1. sinoite (disilicon dinitride oxide), strontium-on-silicon substitution: DD-RSH-CAM (remark: this charge state isn't settled) minimum Sr–O interatomic distance in charge state -1 2.18 Å, off-centre displacement of the Sr atom at charge -1 1.99 Å, minimum Sr–O interatomic distance in charge state -2 2.18 Å, off-centre displacement of the Sr atom at charge -2 0.86 Å
2. polar orthorhombic zirconia, strontium-on-zirconium substitution: r²SCAN minimum Sr–O interatomic distance in charge state 0 2.25 Å, off-centre displacement of the Sr atom at charge 0 0.08 Å, minimum Sr–O interatomic distance in charge state -1 2.31 Å, off-centre displacement of the Sr atom at charge -1 0.14 Å
3. rutile tin dioxide, strontium-on-tin substitution: DD-RSH-CAM minimum Sr–O interatomic distance in charge state -1 2.29 Å, off-centre displacement of the Sr atom at charge -1 0.11 Å, minimum Sr–O interatomic distance in charge state -2 2.29 Å, off-centre displacement of the Sr atom at charge -2 0.01 Å
4. bixbyite indium oxide, strontium-on-indium substitution, lattice site of multiplicity 8 and Wyckoff letter a, bonded to 6 O, bond lengths averaging 2.18 Å: HSE06 (remark: this charge state isn't settled) minimum Sr–O interatomic distance in charge state +2 2.29 Å, off-centre displacement of the Sr atom at charge +2 0.84 Å, minimum Sr–O interatomic distance in charge state -1 2.41 Å, off-centre displacement of the Sr atom at charge -1 0.00 Å
5. cuprous oxide (Cu2O) in Pn-3m, strontium-on-copper substitution: DD-RSH-CAM minimum Sr–O interatomic distance in charge state +1 2.32 Å, off-centre displacement of the Sr atom at charge +1 0.92 Å, minimum Sr–O interatomic distance in charge state 0 2.31 Å, off-centre displacement of the Sr atom at charge 0 0.84 Å
6. α-alumina in R-3c, strontium-on-aluminum substitution: r²SCAN minimum Sr–O interatomic distance in charge state 0 2.14 Å, off-centre displacement of the Sr atom at charge 0 0.51 Å, minimum Sr–O interatomic distance in charge state -1 2.14 Å, off-centre displacement of the Sr atom at charge -1 0.49 Å
7. wurtzite ZnO in P63mc, Sr on Zn's site: DD-RSH-CAM minimum Sr–O interatomic distance in charge state +2 2.26 Å, off-centre displacement of the Sr atom at charge +2 0.89 Å, minimum Sr–O interatomic distance in charge state 0 2.27 Å, off-centre displacement of the Sr atom at charge 0 0.02 Å
8. β-gallium oxide, strontium-on-gallium substitution, 4i site, CN = 6 (O), mean d = 2.00 Å: r²SCAN minimum Sr–O interatomic distance in charge state 0 2.25 Å, off-centre displacement of the Sr atom at charge 0 0.33 Å, minimum Sr–O interatomic distance in charge state -1 2.26 Å, off-centre displacement of the Sr atom at charge -1 0.24 Å
9. polar orthorhombic hafnium oxide in Pca21, strontium-on-hafnium substitution: DD-RSH-CAM minimum Sr–O interatomic distance in charge state +2 2.37 Å, off-centre displacement of the Sr atom at charge +2 0.56 Å, minimum Sr–O interatomic distance in charge state -1 2.31 Å, off-centre displacement of the Sr atom at charge -1 0.14 Å, minimum Sr–O interatomic distance in charge state -2 2.24 Å, off-centre displacement of the Sr atom at charge -2 0.11 Å